the Ar + Re system (two neutral atoms in free space) (lowest state found, referenced to the free atoms) was studied in scalar-relativistic LDA (remark: not checked against measurements; lacks spin-orbit coupling, which matters here), where its interaction energy ΔE_int at 1.6 Å equals 10.85 eV, its interaction energy ΔE_int at 1.8 Å equals 4.830 eV, its interaction energy ΔE_int at 2 Å equals 2.401 eV, its interaction energy ΔE_int at 2.2 Å equals 1.155 eV, its interaction energy ΔE_int at 2.4 Å equals 0.580 eV and its interaction energy ΔE_int at 2.6 Å equals 0.286 eV.
the Ni + Bi system (two neutral atoms in free space) (lowest state found, referenced to the free atoms) was studied in scalar-relativistic MP2 (remark: not checked against measurements; lacks spin-orbit coupling, which matters here), where its interaction energy ΔE_int at 1 Å equals 196.2 eV, its interaction energy ΔE_int at 1.1 Å equals 122.9 eV, its interaction energy ΔE_int at 1.2 Å equals 76.43 eV, its interaction energy ΔE_int at 1.3 Å equals 47.33 eV, its interaction energy ΔE_int at 1.4 Å equals 29.01 eV and its interaction energy ΔE_int at 2.2 Å equals -1.502 eV.
the Nb + Au system (two neutral atoms in free space) (lowest state found, referenced to the free atoms) was studied in scalar-relativistic Hartree-Fock (remark: not checked against measurements), where its interaction energy ΔE_int at 0.8 Å equals 698.1 eV, its interaction energy ΔE_int at 0.9 Å equals 420.2 eV, its interaction energy ΔE_int at 1 Å equals 258.3 eV, its interaction energy ΔE_int at 1.1 Å equals 161.9 eV, its interaction energy ΔE_int at 1.2 Å equals 103.3 eV and its interaction energy ΔE_int at 1.3 Å equals 66.87 eV.
the Cu + Ta system (two neutral atoms in free space) (lowest state found, referenced to the free atoms) was studied in scalar-relativistic LDA (remark: not checked against measurements), where its interaction energy ΔE_int at 0.35 Å equals 7500.7 eV, its interaction energy ΔE_int at 0.4 Å equals 5042.6 eV, its interaction energy ΔE_int at 0.45 Å equals 3511.4 eV, its interaction energy ΔE_int at 0.5 Å equals 2513.2 eV, its interaction energy ΔE_int at 0.6 Å equals 1341.2 eV and its interaction energy ΔE_int at 0.7 Å equals 723.9 eV.
the Re + Au system (two neutral atoms in free space) (lowest state found, referenced to the free atoms) was studied in scalar-relativistic PBE0 (remark: not checked against measurements; lacks spin-orbit coupling, which matters here), where its interaction energy ΔE_int at 1.8 Å equals 7.473 eV, its interaction energy ΔE_int at 2 Å equals 1.555 eV, its interaction energy ΔE_int at 2.2 Å equals -0.963 eV and its interaction energy ΔE_int at 2.4 Å equals -1.816 eV.
the N + Ta system (two neutral atoms in free space) (lowest state found, referenced to the free atoms) was studied in scalar-relativistic CCSD(T) (remark: not checked against measurements), where its interaction energy ΔE_int at 0.5 Å equals 760.4 eV and its interaction energy ΔE_int at 0.6 Å equals 418.7 eV.
the C + Br system (two neutral atoms in free space) (lowest state found, referenced to the free atoms) was studied in scalar-relativistic r2SCAN (remark: not checked against measurements), where its interaction energy ΔE_int at 1.5 Å equals -1.875 eV and its interaction energy ΔE_int at 1.6 Å equals -3.029 eV.
an isolated pair of neutral K and Ta atoms (lowest electronic state found, relative to the separate atoms) was studied in scalar-relativistic ωB97M-V (remark: not checked against measurements), where its interaction energy ΔE_int at 0.7 Å equals 597.7 eV, its interaction energy ΔE_int at 0.8 Å equals 362.9 eV and its interaction energy ΔE_int at 0.9 Å equals 225.7 eV.